Computed values

bare monoclinic-phase HfO2 (-111) substrate, C atom (bonded to 2 C and 2 Co) of intact adsorbed dicobalt hexacarbonyl tert-butylacetylene, coverage 0.76 per nm²; PBEsol ΔSCF on r²SCAN+rVV10 geometries (remark: its lab check passed, but had no case like this; at best metastable, as a reacted form is lower; less sure, as electrons probably drifted into a level that the hole pulls down); C 1s BE (vs. E_vac of the adsorbate-free surface, one-point calibration to experiment): 289.34 eV